Q: What does r2SCAN give for cubic ZrNiPdGa intermetallic [F-43m]?
A: The cell volume per atom is 15.3 A^3/atom.